DFT results

| Compound | Space group | System | Method | Cell volume per atom [Å^3/atom] |
|---|---|---|---|---|
| Sc0.5In0.5NbO4 | P2/c, no. 13 | random-alloy phase | r2SCAN meta-GGA | 11.9 |